Simulation summary

bare (100) face of TiN, surface Ti atom (bonded to 5 N, and to N of the adsorbate; 0.1 Å below the adsorbate-free surface's top heavy atom; one of 2 alike) beside the adsorbed product of the step Hf(NMe2)4 → Hf(NMe2)3* + NMe2*, coverage 0.86 per nm² by r²SCAN ΔSCF on r²SCAN+rVV10 geometries (remark: its lab check passed, but had no case like this; the program warned about the relaxation's electronic state; the product may have lower forms) => ΔE$_{B}$(Ti 2p3/2) relative to the substrate line -0.04 eV, initial-state contribution to the Ti 2p3/2 core-level shift relative to the substrate peak -0.04 eV, final-state contribution to the Ti 2p3/2 core-level shift relative to the substrate peak 0.00 eV
clean (001) face of TiSi$_{2}$ in the C54 structure, surface Ti atom (bonded to 7 Si, and to Ga of the adsorbate; level with the adsorbate-free surface's top heavy atom) beside reacted GaEt3 (split into C4H10Ga (on Si and Ti) and C2H5 (on Si and Ti)), coverage 0.64 per nm² by r²SCAN ΔSCF on r²SCAN+rVV10 geometries (remark: its lab check passed, but had no case like this; the thin slab distorts; the surface is metastable, as it has a lower form; other products may be lower) => ΔE$_{B}$(Ti 2p3/2) relative to the substrate line 0.61 eV, initial-state contribution to the Ti 2p3/2 core-level shift relative to the substrate peak 1.03 eV, final-state contribution to the Ti 2p3/2 core-level shift relative to the substrate peak -0.42 eV
bare TiO$_{2}$ anatase (101) surface, surface Ti atom (bonded to 5 O, and to Cl of the adsorbate; 0.8 Å below the adsorbate-free surface's top heavy atom) beside the adsorbed product of the step MoO2Cl2 → MoO2Cl* + Cl*, coverage 0.86 per nm² by HSE06 ΔSCF on r²SCAN+rVV10 geometries (remark: its lab check passed, but had no case like this; the product may have lower forms; less sure for a transition metal in a compound) => ΔE$_{B}$(Ti 2p3/2) relative to the substrate line -0.24 eV